[DFT (r2SCAN)] rock-salt magnesium oxide, pair made of O-site N and a missing O atom (N_O–v_O), in the q = +1 charge state (remark: such values missed their lab check, which had only other elements; the frozen core may make Mg's shifts 10 to 20% too large): initial-state chemical shift of the Mg 2p binding energy with respect to the defect-free host, averaged over 2 atoms located 1.6 Å from the center of the defect = 0.11 eV, initial-state chemical shift of the Mg 2p binding energy with respect to the defect-free host, averaged over 2 atoms located 2.6 Å from the center of the defect = -0.19 eV, initial-state chemical shift of the Mg 2p binding energy with respect to the defect-free host, averaged over 2 atoms located 2.7 Å from the center of the defect = 0.75 eV, initial-state chemical shift of the Mg 2p binding energy with respect to the defect-free host, averaged over 2 atoms located 3.3 Å from the center of the defect = -0.01 eV, initial-state chemical shift of the Mg 2p binding energy with respect to the defect-free host, averaged over 2 atoms located 3.5 Å from the center of the defect = 0.76 eV